DFT results

Formula & Space group & Theory & Result \\
\hline
C14H36Cd2Cl8N6 & P-1 & r²SCAN+rVV10 & mean Bader charge (N) -1.09 e; mean Bader charge (H) 0.16 e; mean Bader charge (Cd) 1.14 e; mean Bader charge (C) 0.30 e; mean Bader charge (Cl) -0.69 e \\
Mo5Ta & Cmmm & r²SCAN & mean Bader charge (Ta) 0.62 e; mean Bader charge (Mo) -0.12 e \\
CuPdRh & P4/nmm & r²SCAN & mean Bader charge (Rh) -0.08 e; mean Bader charge (Pd) -0.14 e; mean Bader charge (Cu) 0.22 e \\
Ag6YLa5 & Cmmm & r²SCAN & mean Bader charge (La) 1.31 e; mean Bader charge (Y) 1.60 e; mean Bader charge (Ag) -1.36 e \\
IrBiY2O8 & Cmmm & r²SCAN & mean Bader charge (Y) 2.27 e; mean Bader charge (Bi) 2.47 e; mean Bader charge (Ir) 2.18 e; mean Bader charge (O) -1.15 e \\
RuPd4Pt5 & P4/mmm & r²SCAN & mean Bader charge (Ru) 0.42 e; mean Bader charge (Pd) 0.12 e; mean Bader charge (Pt) -0.18 e \\
WNbSi & Pnma & r²SCAN & mean Bader charge (Nb) 1.00 e; mean Bader charge (W) -0.07 e; mean Bader charge (Si) -0.93 e \\
AuCa2Sb & Fm-3m & r²SCAN+rVV10 & mean Bader charge (Ca) 1.40 e; mean Bader charge (Au) -1.22 e; mean Bader charge (Sb) -1.58 e \\
Ga3PdCa2 & P6_3/mmc & r²SCAN & mean Bader charge (Ca) 1.32 e; mean Bader charge (Pd) -1.14 e; mean Bader charge (Ga) -0.50 e \\
GaNb14Ta & P4/mmm & r²SCAN & mean Bader charge (Ta) -0.12 e; mean Bader charge (Nb) 0.07 e; mean Bader charge (Ga) -0.88 e \\
Zn2AgMg4Sr & R-3m & r²SCAN & mean Bader charge (Sr) 1.28 e; mean Bader charge (Mg) 1.22 e; mean Bader charge (Ag) -2.29 e; mean Bader charge (Zn) -1.94 e \\
Mn16SiC4 & C2/m & r²SCAN & mean Bader charge (Mn) 0.44 e; mean Bader charge (Si) -0.88 e; mean Bader charge (C) -1.55 e \\